formula & theory & remark & bond dissociation energy at 0 K [eV] \\
\hline
gas-phase dissociation ZnMe(OPh) → Zn(OPh) + CH3 & B2GP-PLYP-D3(BJ)//ωB97X-D3(BJ) & not checked against measurements & 3.17 \\
the gas-phase dissociation Si(nBu)Cl3 → Si(nBu)Cl2 + Cl & ωB97M-V//ωB97X-D3(BJ) & not checked against measurements & 4.89 \\